DFT results

- HgTi₁₁Ge₁₁WO₄₈ (space group Amm2): r²SCAN density ρ 5.60 g/cm³, energy relative to competing phases 52 meV atom⁻¹
- CaBeO₂ (space group I-42d): r²SCAN density ρ 3.33 g/cm³, energy relative to competing phases 187 meV atom⁻¹, atomization energy per atom 5.80 eV/atom
- InGaTeSe (space group Pnma): r²SCAN density ρ 5.13 g/cm³, energy relative to competing phases 27 meV atom⁻¹, atomization energy per atom 3.07 eV/atom
- TaNi (space group Cmcm): r²SCAN density ρ 13.94 g/cm³, energy relative to competing phases 107 meV atom⁻¹, atomization energy per atom 6.49 eV/atom, DOS at the Fermi level 0.77 per eV per atom
- BaMgSiO4 (space group P63): r²SCAN density ρ 4.00 g/cm³, energy relative to competing phases 22 meV atom⁻¹, atomization energy per atom 5.99 eV/atom
- BaLa2Ga2Si3 (space group R-3m): r2SCAN+rVV10 density ρ 5.21 g/cm³, atomization energy per atom 4.59 eV/atom, DOS at the Fermi level 0.341 per eV per atom
- InSn2Te2I (space group Cmcm): r2SCAN+rVV10 density ρ 6.14 g/cm³, energy relative to competing phases 43 meV atom⁻¹, atomization energy per atom 3.00 eV/atom
- Mo₃AlB₈ (space group P6/mmm): r²SCAN density ρ 6.47 g/cm³, energy relative to competing phases 135 meV atom⁻¹, atomization energy per atom 6.05 eV/atom, DOS at the Fermi level 0.25 per eV per atom
- thortveitite (scandium disilicate) (space group C2/m): r²SCAN density ρ 3.39 g/cm³, energy relative to competing phases -31 meV atom⁻¹, atomization energy per atom 6.83 eV/atom [experiment: density 3.3 g/cm³ (thortveitite)]
- KC₄Bi₂Se (space group P2/m): r2SCAN+rVV10 density ρ 5.70 g/cm³, energy relative to competing phases 49 meV atom⁻¹, atomization energy per atom 5.22 eV/atom, DOS at the Fermi level 0.07 per eV per atom
- Cs2HfO3 (space group Cmcm): r2SCAN+rVV10 density ρ 5.44 g/cm³, energy relative to competing phases 109 meV atom⁻¹, atomization energy per atom 5.45 eV/atom
- Bi₃₁TcAs₁₆S₃₂ (space group Pm): r2SCAN+rVV10 density ρ 7.15 g/cm³, energy relative to competing phases 40 meV atom⁻¹, atomization energy per atom 3.20 eV/atom
- MgCu₃ (space group R3m): r²SCAN density ρ 6.59 g/cm³, energy relative to competing phases 34 meV atom⁻¹, atomization energy per atom 3.41 eV/atom, DOS at the Fermi level 0.31 per eV per atom
- Ba₂Ge (space group Pnma): r²SCAN density ρ 4.92 g/cm³, energy relative to competing phases -66 meV atom⁻¹, atomization energy per atom 3.29 eV/atom
- cesium strontium bromide (space group Pnma): r²SCAN density ρ 3.72 g/cm³, energy relative to competing phases -1 meV atom⁻¹, atomization energy per atom 3.58 eV/atom
- GdGaAl₂₂Ge₆O₄₈ (space group P1): r²SCAN density ρ 4.31 g/cm³, energy relative to competing phases 35 meV atom⁻¹, atomization energy per atom 6.07 eV/atom
- Al15WO24 (space group R32): r²SCAN density ρ 4.64 g/cm³, energy relative to competing phases 59 meV atom⁻¹, atomization energy per atom 6.41 eV/atom
- Li₄CaW₃O₁₂ (space group P2/c): r²SCAN density ρ 6.11 g/cm³, energy relative to competing phases 13 meV atom⁻¹, atomization energy per atom 5.86 eV/atom
- Ni₁₃Al₂Te₅ (space group I4/m): r²SCAN density ρ 7.25 g/cm³, energy relative to competing phases 15 meV atom⁻¹, atomization energy per atom 4.24 eV/atom, DOS at the Fermi level 0.52 per eV per atom
- Ti3Al7Si2 (space group Immm): r²SCAN density ρ 3.57 g/cm³, energy relative to competing phases 6 meV atom⁻¹, atomization energy per atom 4.48 eV/atom, DOS at the Fermi level 0.27 per eV per atom
- UCo₂Ge₂ (space group I4/mmm): r²SCAN density ρ 10.39 g/cm³, energy relative to competing phases -89 meV atom⁻¹, atomization energy per atom 4.94 eV/atom, DOS at the Fermi level 0.49 per eV per atom
- Sr₃SbAs (space group Pnma): r2SCAN+rVV10 density ρ 4.08 g/cm³, energy relative to competing phases 20 meV atom⁻¹, atomization energy per atom 3.62 eV/atom
- lead pyrotantalate (space group C2): r²SCAN density ρ 9.72 g/cm³, energy relative to competing phases 52 meV atom⁻¹, atomization energy per atom 6.24 eV/atom
- CaBi₂Se₄ (space group Imma): r²SCAN density ρ 6.17 g/cm³, energy relative to competing phases 57 meV atom⁻¹, atomization energy per atom 3.31 eV/atom